Crystal, System, Method, Remark, Result
α-cristobalite SiO₂(101) surface with 4.9 single silanols/nm², "etch step (*O)3SiF + HF(g) + H2O(g) → (*O)2SiF2 + *OH + H2O(g) (HF breaking the Si-O back bond, with H2O as the proton's relay; biaxially strained by -4%), A_cell = 1.50 nm²", RPBE//r²SCAN+rVV10, r2SCAN+rVV10 missed its lab check on barriers, activation barrier (from the adsorbed state) 1.82 eV; transition-state energy (relative to the separated reactants) 1.14 eV; reverse barrier (from the adsorbed products) 0.53 eV
"Ge(110), with one F on each top Ge atom", "etch step (*Ge)GeF3 + *Ge-F → *Ge + *Ge + GeF4(g) (GeF4 leaving, with a neighbour's F; once the site has reacted with 2 F2), 1.36 nm² cell", r²SCAN+rVV10, this method missed its lab check on barriers, activation barrier 1.10 eV